First-principles data

CsRb3Mg2I8 (Pm)
functional: r2SCAN+rVV10
formation energy: -1.51 eV per atom

Y7O6F9 (Aem2)
functional: r²SCAN
formation energy: -4.24 eV per atom

Cd2Sc3SbS8 (R-3m)
functional: HSE06
formation energy: -1.42 eV per atom

Mg4Ti5N9 (C2/m)
functional: r²SCAN
formation energy: -1.61 eV per atom

ScGeAsO6 (P312)
functional: r²SCAN
formation energy: -2.23 eV per atom

cubic spinel CuIn5S8
functional: r²SCAN
formation energy: -0.74 eV per atom

Ni3Hf7S14 (P-3)
functional: r²SCAN
formation energy: -1.55 eV per atom

SrB6 (Pm-3m)
functional: r²SCAN
formation energy: -0.53 eV per atom
expt.: formation enthalpy = -0.312 eV/atom (298 K)

K4NaLiP18 (P1)
functional: r²SCAN
formation energy: -0.40 eV per atom

Pb2ZrTiO6 (lead zirconate titanate 50/50) (R3m)
functional: r2SCANh
formation energy: -2.62 eV per atom

Ba3LaBi3 (R3c)
functional: HSE06
formation energy: -1.20 eV per atom

Nb2IrAl3 (P63/mmc)
functional: PBEsol
formation energy: -0.61 eV per atom

ScSbO4 (I-4m2)
functional: r²SCAN
formation energy: -2.51 eV per atom

Sr3WO6 (tristrontium tungstate) (Cmce)
functional: r2SCAN+U
formation energy: -2.97 eV per atom

CuGa2AsS2 (I-4m2)
functional: HSE06
formation energy: -0.60 eV per atom

L12 Pd3Pt
functional: r²SCAN
formation energy: -0.02 eV per atom

CdIn3AsSe4 (P3m1)
functional: r2SCAN+rVV10
formation energy: -0.59 eV per atom

HfMo2N4 (Pnnm)
functional: r²SCAN
formation energy: -1.10 eV per atom

W2Mn3Os (P63/mmc)
functional: r²SCAN
formation energy: 0.05 eV per atom

Na2Mg2Al(PO4)3 (Ibca)
functional: r²SCAN
formation energy: -2.71 eV per atom

NaCdSb (P-43m)
functional: r²SCAN
formation energy: -0.41 eV per atom

alpha-mercuric sulfide
functional: r²SCAN
formation energy: -0.24 eV per atom
expt.: formation enthalpy = -58.2 kJ/mol (α (cinnabar), 298 K)

Pt7I2Br12 (Cmce)
functional: r²SCAN
formation energy: -0.27 eV per atom

SrLa2Si2S2 (R-3m)
functional: r²SCAN
formation energy: -1.72 eV per atom

Sc3C4 (P4/mnc)
functional: r²SCAN
formation energy: -0.44 eV per atom

Hf3Zr2C2 (P3m1)
functional: r²SCAN
formation energy: -0.64 eV per atom

ordered BeSe0.8S0.2 (I-4m2)
functional: r2SCAN+rVV10
formation energy: -0.99 eV per atom

HgPtTe2Cl2 (P3121)
functional: r2SCAN+rVV10
formation energy: -0.61 eV per atom

NaIrB (P4/nmm)
functional: r²SCAN
formation energy: -0.27 eV per atom

Nb5VGa2 (P-4m2)
functional: r²SCAN
formation energy: -0.23 eV per atom

Cs2Cd5SnSe8 (C2/c)
functional: r²SCAN
formation energy: -0.90 eV per atom

Ta2NbB2 (P4/mbm)
functional: r²SCAN
formation energy: -0.73 eV per atom